First-principles data

crystal	system	functional	result
gas-phase formation of Al(CH3)F2 and In(CH3)2F from AlF3 and In(CH3)3 via ligand exchange	-	ωB97X-D3(BJ)	length of the new aluminum–carbon bond in the first reaction product 1.92 Å; Al–C Mayer bond order in the first product (new bond) 1.13; Hirshfeld charge of Al in the first product 0.73 e; length of the newly formed In–F bond in the second product 1.98 Å; MBO(In–F) for the new bond in the second product 0.78; Hirshfeld atomic charge of In in the second reaction product 0.68 e
RuF5* → RuF4* + F* on Ru(0001) already carrying 15.7 × 10¹⁴ Zn adatoms/cm²	1.02 nm² cell	rev-vdW-DF2	Ru-F bond length in the transition state (breaking bond) 1.99 Å; transition-state imaginary-mode wavenumber with immobile slab atoms, sign dropped 36 cm^-1; q_Bader(ads) at the TS -1.86 e; ZPE correction to the forward barrier 0.02 eV